## KGeO$_3$ (No. 99)
PBEsol results
mean atomic volume: 14 Å³ per atom